Computed values

| crystal | symmetry | functional | result |
|---|---|---|---|
| Sc2CdSi2 | P4/mbm | GGA-PBEsol | ρ(300 K) 25.9 μΩ-cm |
| Sr2Pt2GaGe | P4mm | optB86b-vdW | enthalpy of formation -0.72 eV/atom |